Computed values

[rev-vdW-DF2] monoclinic ordered PtS0.5Se1.5 (space group Pm): calculated band gap = 0.00 eV
[PET-OMat-S (machine-learned potential)] C11b NbSi2 (space group I4/mmm), Zr_Nb defect, on 1 of 9 sublattice sites: substitutional energy = 0.30 eV